Computed values

## CuInP₂S₆-type CuLaP₂S₆ monolayer, relaxed from a polar start, dipole pointing down
PBEsol results
remark: not checked against measurements; another form is lower than the polar one
absolute VBM position (referenced to the vacuum above): -6.103 eV
EC − E_vac,top: -4.139 eV

## an α-In2Se3-type monolayer of AlGaSeTe2 (Te-Al-Se-Ga-Te from the bottom), the polar form is the one with its fourfold metal below, in the reversed form with its fourfold metal above, on the polar form's lattice
r2SCAN+rVV10 results
remark: not checked against measurements; the polar form is unstable
absolute Γ-point VBM position (referenced to the vacuum above): -4.494 eV
E_CBM(M) − E_vac (top side): -3.459 eV

## a 4-layer stack of GaS in AbbA CaaC AccA CaaC stacking, sites lettered from the bottom, anions in capitals
HSE06 on r2SCAN+rVV10 geometries results
remark: not checked against measurements
valence band edge vs. the vacuum level above the top surface (at 0.03 of the way along Γ→K): -6.279 eV
proportion of the valence-band-edge state localised in layer 1 from the bottom: 14 %
proportion of the valence-band-edge state localised in layer 2 from the bottom: 38 %
proportion of the valence-band-edge state localised in layer 3 from the bottom: 36 %
proportion of the valence-band-edge state localised in layer 4 from the bottom: 12 %
E_CBM(M) − E_vac (top side): -3.741 eV

## an antiparallel bilayer of H-WTe2 on SnS2 in AbC AcA stacking, sites lettered from the bottom, anions in capitals, strained to a common lattice
HSE06 on r2SCAN+rVV10 geometries results
remark: not checked against measurements
valence band maximum at the K point with respect to the top-surface vacuum level: -5.074 eV
proportion of the valence-band-edge state localised in layer 1 from the bottom: 1 %
proportion of the valence-band-edge state localised in layer 2 from the bottom: 99 %
E_CBM(M) − E_vac (top side): -4.675 eV
wavefunction weight on layer 1 from the bottom at the conduction band edge Ec: 95 %
wavefunction weight on layer 2 from the bottom at the conduction band edge Ec: 5 %